Calculated properties

## V_O–2H complex near the interface of a-Al2O3 on a-InGaZn4O7, distance from interface 1 into the amorphous Al2O3: 0.2 Å
HSE06 hybrid DFT results
remark: one site in one model; shallow levels aren't counted; the passivant doesn't stay bonded at the defect; a nearby site is lower; a lower state of another sort isn't counted; its depth differs with its charge
stable charge state at the VBM of amorphous InGaZn4O7: 4 e
charge state of lowest formation energy at the conduction band minimum of amorphous InGaZn4O7: 2 e